HSE06 on r2SCAN geometries predicts that a Ga atom (neighbours O at 1.84, 1.85, 1.89 and 1.99 Å; nearest metal Ga at 2.69 Å; 2.05 Å from the defect) at an O vacancy holding one H (charge 0; as H on metal; the missing O was bonded to 3 Ga; nearest metals Ga at 1.8 Å, Ga at 2.0 Å, Ga at 2.1 Å, Ga at 3.2 Å and Ga at 3.4 Å) in Ga2O3 in the amorphous state (remark: not checked against measurements; a learned potential made the glass; this method's Ga and In couplings were 30 to 70% too small in two measured radicals; the isotropic part lacks core polarization; this form is never the stable one in HSE06) has an isotropic ⁶⁹Ga hyperfine interaction A_iso of 483 MHz, a ⁶⁹Ga hyperfine tensor eigenvalue closest to zero of 453 MHz, a ⁶⁹Ga HFC tensor principal value of intermediate magnitude of 460 MHz and a ⁶⁹Ga hyperfine coupling Azz (largest-magnitude principal value) of 537 MHz.
HSE06 on r2SCAN geometries gives a Ga atom (neighbours O at 1.88, 1.92, 2.00, 2.01 and 2.02 Å; nearest metal Ga at 2.85 Å; 4.24 Å from the defect) at an O vacancy (charge +1; the missing O was bonded to 3 Ga; nearest metals Ga at 1.6 Å, Ga at 2.7 Å, Ga at 2.8 Å, Ga at 3.1 Å and Ga at 3.4 Å) in amorphous Ga-Zn-O with Ga:Zn = 5:1 (remark: not checked against measurements; a learned potential made the glass; this method's Ga and In couplings were 30 to 70% too small in two measured radicals; the isotropic part lacks core polarization; this form is never the stable one in HSE06) an isotropic ⁶⁹Ga hyperfine interaction A_iso of 71.0 MHz, a ⁶⁹Ga hyperfine tensor eigenvalue closest to zero of 68.5 MHz, a ⁶⁹Ga HFC tensor principal value of intermediate magnitude of 68.6 MHz and a ⁶⁹Ga hyperfine coupling Azz (largest-magnitude principal value) of 76.0 MHz.